Simulation summary

With PET-OMAD-S (machine-learned potential), we obtain for ordered Cd<sub>0.5</sub>Hg<sub>0.5</sub>S [#115] (remark: without LO-TO splitting) a top optical phonon of 276 cm⁻¹. Calculations on MgBNi<sub>3</sub> [#221] with DFT-PBEsol (remark: without LO-TO splitting) yield a top optical phonon of 667 cm⁻¹.